Calculated properties

[HSE06 ΔSCF on r2SCAN geometries] amorphous Ga2O3, metal atom (of those within 4 Å) whose 1s level changes most at interstitial H (charge +1) (remark: not checked against measurements; a learned potential made the glass; some sites include a lasting rearrangement of the glass): scatter (1σ) of the core-level Ga 2p binding-energy shift (over 16 sites where that is Ga) = 0.33 eV